| formula | symmetry | system | theory | remark | result | observed |
|---|---|---|---|---|---|---|
| triclinic Al2AgCuC2O2Cl8 | No. 1 | uniaxial strain ε = -1.5% along [010] | rVV10 | - | volume per atom 23.3 Å³/atom | - |
| orthorhombic Bi4Te3S3 | No. 31 | - | PET-OMAD-S+D3(BJ) (machine-learned potential) | doubtful: it relaxed to a cell whose proportions differ from the given one's by over 8% | bulk modulus B 33 GPa | - |
| Nb2GaAl3 | R-3m | at 9 GPa | BEEF-vdW | - | theoretical bandgap energy 0.00 eV | - |
| monoclinic SnPb2MgSe4 | No. 10 | - | GGA-PBEsol | - | bulk modulus B 56 GPa | - |
| rhombohedral MgHfO3 (magnesium hafnate) | No. 148 | - | r2SCANh | - | theoretical bandgap energy 6.52 eV | - |
| tetragonal BiIn2Ni4Ti4Sb | No. 82 | (001) in-plane biaxial strain of -0.5% | HSE06 | - | theoretical bandgap energy 0.56 eV | - |
| LiRuBr4 | I-4 | - | AM05 | doubtful: a missing or small moment may come from starting with too little spin, or none | theoretical bandgap energy 0.38 eV | - |
| A15 Nb3Sb | - | at 4 GPa | r²SCAN | - | a 5.241 Å; crystal density 9.239 g/cm3; average distance from each atom to its closest neighbor 2.698 Å; shortest Nb–neighbor distance in the first coordination shell 2.620 Å; longest Nb bond length in the first coordination shell 3.209 Å; change in cell volume -2.091 % | Nb3Sb (A15, Pm-3n) at ambient pressure: a = 5.262 Å; Nb3Sb (β-W, Pm-3n) at ambient pressure: density 9.126 g/cm³ |
| Ba3CaS4 | Cmmm | - | DD-RSH-CAM+SOC | - | theoretical bandgap energy 3.71 eV | - |
| ScPdPtZn | F-43m | - | LDA | - | volume per atom 15.0 Å³/atom | - |
| cubic PtGe2 (platinum digermanide) | No. 225 | - | optB88-vdW | - | highest zone-center phonon frequency of the computed cell 199.0 cm^-1 | - |
| PdNiCu4 | P4/mmm | - | LDA | - | volume per atom 11.4 Å³/atom | - |
| hexagonal NiRu3Mo2 | No. 187 | - | SevenNet-l3i5 (machine-learned potential) | - | bulk modulus B 225 GPa | - |
| tetragonal La2SrS2F4 | No. 139 | - | GGA-PBEsol | - | volume per atom 17.6 Å³/atom | - |
| hexagonal SnZr3 | No. 194 | - | SCAN | - | density of states N(E) averaged over approximately EF ± 0.2 eV 0.811 states/eV per atom | - |
| trigonal Al3Cu2Ag | No. 164 | - | HSE03+SOC | - | density of states N(E) averaged over approximately EF ± 0.2 eV 0.310 states/eV per atom | - |
| tetragonal PtLa2CaSr | No. 123 | - | GGA-PBEsol | - | volume per atom 37.6 Å³/atom | - |
| YAlCO | R-3m | - | LDA | doubtful: it includes the strain energy of another functional's geometry | formation energy per atom -1.86 eV per atom | - |
| Pd2RhIn3 | P-3m1 | - | SevenNet-0 (machine-learned potential) | - | volume per atom 17.7 Å³/atom | - |
| orthorhombic LaCa2Se3 | No. 71 | - | MS-PBEl | - | density of states N(E) averaged over approximately EF ± 0.2 eV 0.360 states/eV per atom | - |
| cubic diamond (carbon) | - | uniaxial strain ε = -2.4% along [111] | r²SCAN | - | strain energy per atom 13.40 meV per atom; σ (uniaxial, tension positive) -31.71 GPa | - |
| CoN | F-43m | -4.5% uniaxial strain along [110], other dimensions held | r²SCAN | without LO-TO splitting | highest optical phonon frequency at Γ 697 cm^-1 | - |
| cubic Ni4PtZr | No. 216 | at 7.5 GPa | HSE03 | - | density of states N(E) averaged over approximately EF ± 0.2 eV 0.612 states/eV per atom | - |
| Ca2ScAg3 | P4/mmm | - | r²SCAN | - | density of states N(E) averaged over approximately EF ± 0.2 eV 0.712 states/eV per atom; intraband plasma frequency ωp (isotropic average) 4.967 eV; Drude plasma frequency for light polarized in the basal plane 5.327 eV; c-axis unscreened plasma energy 4.155 eV; (ρλ)_avg over directions 11.84 10⁻¹⁶ Ω m²; in-plane ρλ product 10.70 10⁻¹⁶ Ω m² | - |